According to r²SCAN+rVV10+SOC, Pb4MgSSe4 (R3m, #160) (remark: doubtful: it includes the strain energy of another functional's geometry) has a formation energy of -0.55 eV/atom.

According to r²SCAN+D3(BJ), Zr3TeSe5 (P31m, #157) has a formation energy of -1.49 eV/atom.

According to MACE-MPA-0 (machine-learned potential), ordered Ba0.5Ca0.5TiO3 (R3, #146) has a formation energy of -3.19 eV/atom.

At the rSCAN level, ordered Rb0.5Na0.5SnCl3 (R3, #146) (remark: doubtful: it includes the strain energy of another functional's geometry) shows a formation energy of -1.52 eV/atom.

According to vdW-DF-cx, MgCd2S3 (P63mc, #186) (remark: doubtful: it includes the strain energy of another functional's geometry) has a formation energy of -1.00 eV/atom.

At the DFT (r2SCAN) level, In2BaTeSe3 (C2, #5) shows a formation energy of -1.16 eV/atom.

According to DFT (r2SCAN), PdNb (Pmma, #51) has a formation energy of -0.27 eV/atom.

According to DFT (LDA), CaAg2SiS4 (I222) has a formation energy of -0.93 eV/atom.